{"formula": "Al(111) clean surface", "case": "reaction Pt(MeCp)Me3 → Pt(MeCp)Me2* + Me* (dissociative adsorption), 1.10 nm² surface cell", "xc": "RPBE//r2SCAN+rVV10", "remark": "r2SCAN+rVV10 missed its lab check on barriers; a barrierless path may exist; a higher saddle may lie on the way; a lower path may exist; other bonds change too", "reverse barrier [eV]": 1.81}
{"formula": "hydroxylated alpha-phase Al₂O₃(0001) carrying 5.1 on-top OH and 5.1 bridging OH per nm²", "case": "etch step *Al + *OH + HCl(g) → *Al-Cl + H2O(g) (HCl turning OH into H2O), 1.37 nm² surface cell", "xc": "HSE06-D3(BJ)//r2SCAN+rVV10", "remark": "not checked against measurements; a barrierless path may exist; a higher saddle may lie on the way; the saddle covers only a later part of the step; the saddle covers only part of the step", "reverse activation barrier with respect to the adsorbed final state [eV]": 0.43}
{"formula": "a-Hf₀.₅Zr₀.₅O₂/a-SiO₂ interface with a nearby oxygen vacancy", "case": "1.2 Å into the amorphous Hf0.5Zr0.5O2 from interface 1, total charge 0, reaction: the O vacancy + H2 → 2 H on its cations", "xc": "RPBE", "remark": "one path at one site in one model; the H2 is bound to the site; not checked against measurements", "reverse barrier [eV]": 1.74}
{"formula": "otherwise H-covered Ge(001)-2×1", "case": "reaction Sb(CH3)3(g) → Sb(CH3)2* + CH3* (dissociative adsorption) at the two atoms of one dimer (bare Ge and bare Ge), 2.56 nm² cell", "xc": "HSE06-D3(BJ)//r2SCAN+rVV10", "remark": "r2SCAN+rVV10 missed its lab check on barriers; one fragment hasn't reached its own site; other bonds change too", "reverse barrier [eV]": 2.31}
{"formula": "amorphous SiO₂ surface with 1.4 free OH/nm²", "case": "etch step (*O)SiF3 + HF(g) + NH3(g) → *OH + NH3(g) + SiF4(g) (HF breaking the last Si-O back bond, with NH3 as the proton's relay; once the site has reacted with 2 HF), scission of the 1.59 Å bond at the Si with starting bonds Si-F 1.56, 1.57, 1.58 Å and Si-O 1.59 Å, in-plane cell area 1.45 nm²", "xc": "RPBE//r2SCAN+rVV10", "remark": "r2SCAN+rVV10 missed its lab check on barriers; a barrierless path may exist; a higher saddle may lie on the way; one patch of a glass that a learned potential made; one site of one small amorphous model; the product is barely a minimum; the saddle covers only a later part of the step; the saddle covers only part of the step; the surface is metastable, as it has a lower form", "reverse activation barrier with respect to the adsorbed final state [eV]": 0.05}
{"formula": "otherwise H-covered 3C-SiC(001)-2×1", "case": "reaction AlCl3(g) → AlCl2* + Cl* (dissociative adsorption) at the two atoms of one dimer (bare Si and bare Si), 1.52 nm² surface cell", "xc": "HSE06-D3(BJ)//r2SCAN+rVV10", "remark": "r2SCAN+rVV10 missed its lab check on barriers; a higher saddle may lie on the way; the saddle covers only a later part of the step; the saddle covers only part of the step", "reverse barrier [eV]": 0.15}
{"formula": "intact Si-O bond near the interface of amorphous SiO₂ on (-201) β-Ga₂O₃", "case": "1.7 Å into the amorphous SiO2 from interface 1, total charge 0, reaction: Si-O + HF → Si-F + H-O", "xc": "r2SCAN+rVV10", "remark": "one path at one site in one model; the bonds that change differ from those named; an end point may not be fully relaxed; the top is that of the reactants' approach, before the bond breaks; not checked against measurements", "reverse barrier [eV]": 1.84}
{"formula": "clean monoclinic HfO₂(-111)", "case": "reaction SiMe3Cl → SiMe3* + Cl* (dissociative adsorption), 1.31 nm² surface cell", "xc": "RPBE//r2SCAN+rVV10", "remark": "r2SCAN+rVV10 missed its lab check on barriers; a lower path may exist; the product has a lower form", "reverse barrier [eV]": 1.67}
{"formula": "dangling bond of O3≡Si• type near the SiO₂/Si₀.₅Ge₀.₅(001) interface (Si₀.₅Ge₀.₅ strained to Si)", "case": "3.6 Å into the amorphous SiO2 from interface 2, total charge 0, reaction: Si-H + H2O → Si-OH + H2", "xc": "RPBE", "remark": "one path at one site in one model; an end point may not be fully relaxed; the products have a lower arrangement; not checked against measurements", "reverse barrier [eV]": 1.81, "ΔE_rxn [eV]": -0.41}
{"formula": "(0001) face of beta-Si₃N₄ carrying 6.0 NH₂ and 6.0 NH groups per square nanometer", "case": "etch step (*N)2Si(OH)2 + HF(g) → (*N)SiF(OH)2 + *NH (HF breaking the Si-N back bond; once the site has reacted with 1 H2O; the site also has a dative bond to *NH2), 1.50 nm² surface cell", "xc": "r2SCAN+rVV10", "remark": "this method missed its lab check on barriers; a higher saddle may lie on the way; a lower path may exist; includes the relief of any strain from the step before; other bonds change too", "reverse barrier [eV]": 2.36}
{"formula": "regular Si-O bond near the interface of HfO2/nitrided SiO2 on Si(001)", "case": "1.4 Å into the amorphous SiO2 from interface 2, the first interface of SiO2 with HfO2, total charge 0, reaction: Si-O + H2O → Si-OH + H-O", "xc": "r2SCAN+rVV10", "remark": "one path at one site in one model; not checked against measurements", "reverse barrier [eV]": 0.40}
{"formula": "bare (110) facet of RuO₂", "case": "etch step *OH + *OH → *O + H2O(g) (H2O forming from OH and a neighbouring OH; once the site has reacted with 2 HF), 1.18 nm² surface cell", "xc": "RPBE//r2SCAN+rVV10", "remark": "not checked against measurements; its electronic state is in doubt; other bonds change too; r2SCAN+rVV10's magnetism here may be an artefact; the initial surface may have a lower form", "reverse barrier height referenced to the adsorbed products [eV]": 1.13}
{"formula": "clean Ge(001)-2×1", "case": "reaction BH3(g) → BH2* + H* (dissociative adsorption; BH2 goes to the B atom and H to the Ge atom) at the two atoms of one dimer (bare Ge and bare B), 2.56 nm² cell", "xc": "RPBE//r2SCAN+rVV10", "remark": "r2SCAN+rVV10 missed its lab check on barriers; a higher saddle may lie on the way; a lower path may exist; the saddle covers only a later part of the step; the saddle covers only part of the step", "reverse barrier [eV]": 0.14}
{"formula": "MoS₂ monolayer in which one upper S atom in 16 is vacant", "case": "etch step SF4(g) → F (on 3 Mo) + SF3 (near the surface, with no covalent bond to it) (SF4 breaking its S-F bond), 1.40 nm² surface cell", "xc": "HSE06-D3(BJ)//r2SCAN+rVV10", "remark": "not checked against measurements; its electronic state is in doubt; the path was followed in a higher electronic state", "reverse barrier [eV]": 0.93}
{"formula": "N vacancy in the interfacial region of pseudomorphic Al₀.₂₅Ga₀.₇₅N on GaN(0001)", "case": "4.2 Å into the GaN from interface 1, the Ga face, (0001), of GaN against Al0.25Ga0.75N, total charge +2, reaction: H in the N vacancy → the vacancy + H on a nearby anion", "xc": "HISS", "remark": "one path at one site in one model; the products have a lower arrangement; not checked against measurements", "reverse barrier [eV]": 0.99, "ΔE_rxn [eV]": 1.68}
{"formula": "regular silicon-silicon bond near the interface of SiO₂ with (001) silicon (structural model 2)", "case": "1.9 Å into the Si from interface 1, total charge 0, reaction: Si-Si + HF → Si-F + H-Si", "xc": "HISS", "remark": "one path at one site in one model; an end point may not be fully relaxed; not checked against measurements", "reverse barrier [eV]": 2.75}